Calculated properties

Formula  Symmetry  System  Theory  Remark  Result
protonolysis channel of the gas-phase ReCl5 + (CH3)3CNH2 reaction leading to Re((CH3)3CNH)Cl4 + HCl  -  -  transition-state theory with Eckart tunneling on PW6B95-D3(BJ)//ωB97X-D3(BJ) (ωB97X-V for some structures)  the same calculation in ωB97M-V missed its lab check on rates; strong spin-orbit coupling is left out  log10 of the rate constant in cm³ molecule⁻¹ s⁻¹ (100 °C, high-pressure limit) -16.2; log10 of the rate constant in cm³ molecule⁻¹ s⁻¹ (200 °C, high-pressure limit) -16.0; log10 of the rate constant in cm³ molecule⁻¹ s⁻¹ (300 °C, high-pressure limit) -15.8; log10 of the rate constant in cm³ molecule⁻¹ s⁻¹ (400 °C, high-pressure limit) -15.7
GaN  -  Li_{Ga}–Al_{Ga} complex, charge -2, atom: N with 1 Al at 1.82 Å, 2 Ga at 1.88 to 1.89 Å and 1 Li at 2.05 Å, 1.8 Å from the defect  PBEsol ΔSCF on r²SCAN geometries  such values missed their lab check  core-level N 1s binding-energy shift (relative to the perfect crystal) -1.88 eV
ordered ZnSe0.25S0.75  P-43m  Be_{Zn}, alloy with an ordered atomic arrangement  hybrid DFT (HSE06)  -  only stable charge 0.00 e
MFM capacitor of tetragonal (P4mm) BaTiO3 (001) with its TiC(001) top and bottom electrodes shorted  -  17 cation layers, BaO-ended, NaCl-structure TiC strained to fit the film, sharp single-domain model  PBEsol in Quantum ESPRESSO on r²SCAN+rVV10 geometries  the same calculation in HSE06 missed its lab check; the electrode is strained by up to 8.2%; carriers spilled into the film in r2SCAN+rVV10, so barriers and fields reflect a pinned band edge, not the interface  electron barrier (interface that the polarization points away from) -0.21 eV; electron barrier (interface that the polarization points toward) 0.01 eV; hole barrier (interface that the polarization points away from) 2.04 eV; hole barrier (interface that the polarization points toward) 1.82 eV
atomic F adsorbed on Al/Cu-terminated θ-CuAl2(101)  -  -  RPBE//rev-vdW-DF2  the same calculation in rev-vdW-DF2 missed its lab check  adsorption energy (negative if bound) -5.03 eV; formation energy (against HF(g) and H2(g)) -1.34 eV
an O vacancy with added H near the interface of Al2O3 on As-terminated In0.5Ga0.5As(001)  -  1.0 Å into the amorphous Al2O3 from interface 1, the upper As-terminated (001) face of In0.5Ga0.5As against Al2O3  DFT (r2SCAN)  one site in one model; includes a wider rearrangement of the stack; not checked against measurements  passivation reaction energy (negative if exothermic) exchanging atoms with H2 molecules (Fermi level at mid-gap of In0.5Ga0.5As) 0.81 eV
SiO2 on Si(001) (model 3)  -  Si dangling bond (backed by three Si, a centre of the Pb family) near the interface, 0.9 Å into the Si from interface 1, total charge 0, reaction: Si-H + H2O → Si-OH + H2  r²SCAN+rVV10  one path at one site in one model; the reactants have a lower arrangement; not checked against measurements  energy of the initial state relative to the neutral passivated site alone and H2O in the gas -0.17 eV
4H-SiC  -  C_{Si}–B_{Si} complex, 4H polytype, charge 0, spin 1/2, on the quasi-cubic site of Si and the quasi-cubic site of Si, about C1 symmetry, nucleus: Si with 4 C at 1.88 to 1.92 Å, 4.31 Å from the atom with the most spin  PBEsol on HSE06 geometries  -  net spin on the atom (in its Voronoi cell) 0.013 electrons
non-crystalline In–Ga–Zn oxide with [In]:[Ga]:[Zn] = 2:3:1  -  O atom (bonded to 1 Ga and 2 Zn; 2.73 Å from the defect) at an O vacancy holding two H (charge +2; as one H on metal and a hydroxyl; the missing O was bonded to 2 In and 1 Ga; nearest metals Ga at 1.8 Å, In at 2.1 Å, In at 2.5 Å, Ga at 2.9 Å and Zn at 3.1 Å)  DFT (r2SCAN)  not checked against measurements; a learned potential made the glass; without the cell's charged background, about 0.2 eV higher per unit of positive charge; with the core hole its sign may differ  initial-state O 1s binding-energy shift (relative to its element's mean in the defect-free film) 0.16 eV; initial-state O 1s binding-energy shift (relative to the same atom without the defect) 0.23 eV
an Al vacancy near the interface of pseudomorphic Al0.5Ga0.5N on GaN(0001)  -  6.0 Å into the Al0.5Ga0.5N from interface 2, the N face, (000-1), of GaN against Al0.5Ga0.5N, at a site bonded to 4 N  hybrid DFT (HSE06)  one site in one model; this method missed its lab check  vertical level above valence band of GaN (charge -1 to -2) 2.23 eV; relaxation energy after the vertical transition (charge -1 to -2) 0.60 eV; vertical level above valence band of GaN (charge -2 to -1) 1.06 eV; relaxation energy after the vertical transition (charge -2 to -1) 0.57 eV; mass-weighted displacement ΔQ between the charge states (-1/-2) 1.5 amu^½ Å
GaP  -  O_{P}–Mg_{Ga} complex, charge -1, spin 1/2, about Cs symmetry, nucleus: Ga with 4 P at 2.36 to 2.37 Å, 3.9 Å from the atom with the most spin  r²SCAN on HSE06 geometries  -  net spin on the atom (in its Voronoi cell) 0.019 electrons
GeSe2 (amorphous)  -  reaction Ge-Se + NH3 → Ge-NH2 + H-Se of one molecule with one Ge-Se bond, site selected as typical, Ge–Se distance 2.4 Å, first shell of 4 Se for the attacked Ge and 2 Ge for the leaving Se, Ge–Se–Ge = 101°  rev-vdW-DF2 on r²SCAN+rVV10 geometries  the same calculation in r2SCAN+rVV10 missed its lab check on reaction energies; a learned potential made the glass  reaction energy (from the free gas and the empty glass, negative if favourable) 0.96 eV
pristine Ir(111)  -  C atom (bonded to H, 2 C and Co, and to Ir of the surface) of intact adsorbed CoCp2, adsorbate coverage of 0.98 per nm²  PBEsol ΔSCF on r²SCAN+rVV10 geometries  not checked against measurements; partly dissociated, with a bond stretched by over 18%; may be in another magnetic state  core-level C 1s binding-energy shift (relative to C bonded to 4 H in gaseous CH4, after adding the adsorbate-free surface's work function) -0.98 eV
h-BN  P6_3/mmc  H_{i}–C_{B} complex, at the measured lattice, charge +1, spin 1/2, about C3v symmetry, nucleus: B with 3 N at 1.43 to 1.47 Å, 2.9 Å from the atom with the most spin, mean of 6 alike  hybrid DFT (HSE06)  this charge is never the stable one  quadrupole coupling eQVzz/h of ¹¹B 3.56 MHz; field-gradient asymmetry η 0.25; net spin on the atom (in its Voronoi cell) -0.001 electrons; net s spin on the atom (in its PAW sphere) -0.001 electrons; net p spin on the atom (in its PAW sphere) -0.005 electrons
InGaZnO4 (amorphous)  -  reaction Zn-O + H2 → Zn-H + H-O of one molecule with one Zn-O bond, for cleavage of an individual 1.97 Å Zn–O bond chosen for a low-lying transition state, target Zn bearing 4 O, departing O shared by 2 Zn and 2 In at 84°, 113° and 166° to that bond  r²SCAN+rVV10  not checked against measurements; a learned potential made the glass; the search is unsure in glasses with a metal  energy of the molecule beside the bond before it reacts (relative to the free gas and the empty glass) 0.15 eV
CoSi2  Fm-3m  V_{Co}–Ti_{i} complex, in a hole beside the vacant site  DFT (r2SCAN)  not checked against measurements; probably only metastable against splitting into two defects  formation energy relative to that of off-center Ti on Co's site -1.06 eV; formation energy relative to that of Ti's most stable site (extreme Co-rich limit, where a native defect costs no energy) 1.64 eV; formation energy relative to that of Ti's most stable site (extreme Si-rich limit, where a native defect costs no energy) 0.70 eV; formation energy relative to that of Ti's most stable site (chemical potentials midway between their two extremes) 1.17 eV
defect complex of N_O and H near the interface of amorphous Al2O3 on amorphous InGaZnO4  -  distance from interface 1 into the amorphous InGaZnO4: 0.2 Å  DFT (r2SCAN)  one site in one model; a metastable level in HSE06; the glass itself may hold the carrier; the passivant doesn't stay bonded at the defect; includes a wider rearrangement of the stack; the same calculation in HSE06 missed its lab check  transition level above valence band of amorphous InGaZnO4 (+3/+2) 1.12 eV; transition level above valence band of amorphous InGaZnO4 (+2/+1) 1.08 eV
FSG (SiOF) with 7 at.% F (modeled as Si36F8O68)  -  reaction Si-O + HBr → Si-Br + H-O of one molecule with one Si-O bond, site selected as typical, Si–O distance 1.62 Å, first shell of 4 O for the attacked Si and 2 Si for the leaving O, Si–O–Si = 142°  r²SCAN+rVV10  this method missed its lab check on reaction energies; the glass is a bond-switching model  free energy of reaction (each gas at 1 bar, 25 °C) 1.76 eV; free energy of reaction (each gas at 1 bar, 400 °C) 2.30 eV; free energy of reaction (each gas at 1 bar, 900 °C) 2.98 eV
GaSb (F-43m) with Se replacing 1.56% of the Sb atoms (2.7×10²⁰ cm⁻³)  -  neutral dopants in a periodic supercell, lattice constants fixed at the undoped r2SCAN+rVV10 values, without SOC  LAK on r²SCAN geometries  not checked against measurements  band velocity relative to the undoped band's (corrected for the array's band folding, at the Fermi surface) 0.98; spectral weight kept by the unfolded band (at the Fermi surface) 96 %; share of the band on Se (at the Fermi surface) 3.4 %; share of the band on the replaced atom before doping (at the Fermi surface) 0.8 %
c-In2O3  -  F_{i}–Mg_{In} complex, charge -1, spin 1/2, on the In site with 6 O at a mean 2.18 Å, about C1 symmetry, nucleus: In with 6 O at 2.12 to 2.25 Å, 3.52 Å from the atom with the most spin  hybrid DFT (HSE06)  a lower, rearranged state exists  quadrupole coupling eQVzz/h of ¹¹⁵In 126 MHz; field-gradient asymmetry η 0.83; net spin on the atom (in its Voronoi cell) -0.001 electrons; net s spin on the atom (in its PAW sphere) -0.001 electrons; net p spin on the atom (in its PAW sphere) -0.001 electrons
RhF6* dissociation to RhF5* + F* on Zn/Rh(111) with 15.9 Zn atoms/nm²  -  simulation cell of 1.01 nm² in the surface plane  r²SCAN+rVV10//rev-vdW-DF2  the same calculation in rev-vdW-DF2 missed its lab check on clean surfaces' barriers; the slab's lower magnetic state isn't used; it binds differently on the clean surface; further bonds break past the saddle  energy of the transition state less that on the clean surface, both relative to the gas -1.34 eV
the reaction SiH3N(CH3)2* → N(CH3)2* + SiH3* on Si-terminated tetragonal MoSi2(112) precovered with 5.6 I per nm²  -  1.24 nm² cell  rev-vdW-DF2  the surface itself rearranges; the layer rearranges into a higher form than its reference, and a lower one may exist; the search may have missed a lower arrangement of the layer  N-Si distance in the transition state (breaking bond) 2.33 Å; magnitude of the transition state's imaginary frequency (rigid slab) 136 cm-1; net Bader charge on the adsorbate in the transition state -0.56 e; zero-point correction to the forward barrier -0.05 eV
fluorine-terminated (101) surface of α-cristobalite SiO2 with 4.9 F atoms/nm²  -  Cl atom (bonded to Ta; Cl-Ta 2.23 Å) of intact adsorbed TaCl5, adsorbate coverage of 0.61 per nm²  PBEsol ΔSCF on r²SCAN+rVV10 geometries  not checked against measurements  core-level Cl 2p3/2 binding-energy shift (relative to Cl bonded to Ta in gaseous TaCl5, a mean over 5 such atoms) 0.06 eV
surface reaction SiH3CH3* → SiH2CH3* + H* on silicon-terminated Mo3Si(110) precovered with 7.4 CH3/nm²  -  simulation cell of 1.35 nm² in the surface plane  harmonic transition-state theory on rev-vdW-DF2  this method missed its lab check on clean surfaces' barriers; the layer rearranges into a lower form than its reference; the layer has a lower arrangement that the search missed; the layer rearranges into a higher form than its reference, and a lower one may exist  log10 of the backward rate constant in s⁻¹ (300 °C, per site at unit coverages) 7.4